First-principles data

C3S8 (P-1, triclinic) was studied in HSE06 hybrid DFT, where its calculated direct band gap equals 2.52 eV.
The (1 1 -3) surface plane of La8Ag7AuO16 (P-1, triclinic) was studied in r2SCAN meta-GGA, where its E_vac − E_VBM equals 4.74 eV.
NaNdS2 (R-3m) was studied in r²SCAN+rVV10, where its E_form equals -2.10 eV per atom.
NaBC (P6_3/mmc, hexagonal) was studied in r²SCAN+rVV10, where its calculated density equals 2.70 g/cm³, its E_hull (compound itself excluded from the hull) equals 12 meV atom⁻¹ and its crystal binding energy relative to isolated atoms equals 5.17 eV per atom.
SrPrCuSe3 (Pnma, orthorhombic) was studied in a search for surface states (r²SCAN) (remark: may differ on a face or cut of like energy; 4f levels left out), where its calculated E_g(surface, semilocal) equals 0.45 eV.
The (1 0 1) surface plane of Cd11In(CN2)12 (C2/m, monoclinic) was studied in r2SCAN meta-GGA, where its E_vac − E_VBM equals 5.07 eV.
scheelite-type AgTcO4 (I41/a) was studied in HSE06 hybrid DFT, where its magnetization M equals 0.00 Bohr magnetons per atom.
Within r2SCAN meta-GGA, ScMn6Si6 (P6/mmm, hexagonal) is found to have a maximum atomic magnetic moment μ_max of 2.20 μ_B, a saturation magnetisation μ_0M_s of 0.00 T, a magnitude of the spin polarization at the Fermi level of 0.00 % and a magnetic energy difference ΔE = E_other − E_FM (lowest-energy other order) of -11 meV per magnetic atom.
MgTiPt2 (Fm-3m, cubic) was studied in r2SCAN meta-GGA, where its E_form equals -0.92 eV per atom.
ordered Mg0.2Hg0.8S (I-4m2, tetragonal) was studied in HSE06 hybrid DFT, where its calculated direct band gap equals 0.96 eV and its calculated band gap in the presence of spin-orbit coupling equals 0.93 eV.
The (0 0 1) surface plane of HfVIr (Imma, orthorhombic) was studied in r2SCAN meta-GGA, where its surface energy σ equals 2.72 J/m^2.
SrAg2SiS4 (I222, orthorhombic) was studied in a search for surface states (r²SCAN+rVV10) (remark: may differ on a face or cut of like energy), where its calculated in-gap extent of unoccupied surface states below the bulk CBM equals 0.02 eV, its calculated in-gap extent of occupied surface states above the bulk VBM equals 0.00 eV and its calculated portion of the bandgap spanned by surface states equals 0.02 eV.
The (2 0 -1) surface plane of Mn2Ga2Sn (C2/m, monoclinic) was studied in r2SCAN meta-GGA (remark: perhaps lowered by a distortion), where its surface energy σ equals 0.77 J/m^2.
Within DFT (PBEsol), the (21-30) surface of Zr5NiSn3 (P63/mcm) (no spin) is found to have an E_vac − E_F of 4.25 eV.
The S interstitial (S(i)) in Ti4AlC3 (P6_3/mmc, hexagonal) was studied in r2SCAN meta-GGA, where its binding energy E_b of one inserted S atom equals 0.20 eV, its change in cell volume induced by one extra sulfur atom equals 11.8 Å³ and its M_tot(host cell + one S atom) − M_tot(host cell) equals 0.00 μ_B.
In the lab, TmCrO3 (Pnma) shows an ordered moment of 2.58 μB (for Cr, 4.2 K). Within r²SCAN+U+rVV10, TmCrO3 (Pnma, orthorhombic) (remark: 4f moments left out) is found to have a maximum atomic magnetic moment μ_max of 2.36 μ_B, a saturation magnetisation μ_0M_s of 0.00 T and a magnetic energy difference ΔE = E_other − E_FM (lowest-energy other order) of -22 meV per magnetic atom.
Na2UW2O10 (P-1, triclinic) was studied in r2SCAN meta-GGA, where its modulus of rigidity (G) equals 35 GPa and its Young's modulus (Y) equals 87 GPa.
The (2 0 1) surface plane of Y3Si2 (P4/mbm, tetragonal) was studied in r2SCAN meta-GGA, where its surface energy σ equals 1.25 J/m^2.
Within a search for surface states (r²SCAN), AgZnInTe3 (Cm) (remark: may differ on a face or cut of like energy; a narrow gap among heavy atoms, without spin-orbit coupling) is found to have a calculated E_g(surface, semilocal) of 0.55 eV.
spinel HgCr2O4 was studied in r²SCAN+rVV10, where its modulus of rigidity (G) equals 49 GPa and its Young's modulus (Y) equals 135 GPa.
Within r2SCAN meta-GGA, MgZnSnO4 (P4_322, tetragonal) is found to have an incompressibility of 156 GPa.
Within r2SCAN meta-GGA, Ta5Ru (C2/m) is found to have an incompressibility of 226 GPa.
Within r²SCAN+rVV10, the (1 0 0) surface plane of La3Si2O (P-1, triclinic) is found to have a surface energy σ of 0.90 J/m^2.
AgInCr4S8 (F-43m, cubic) was studied in r2SCAN meta-GGA, where its maximum atomic magnetic moment μ_max equals 2.78 μ_B, its saturation magnetisation μ_0M_s equals 0.52 T and its magnetic energy difference ΔE = E_other − E_FM (lowest-energy other order) equals 5 meV per magnetic atom.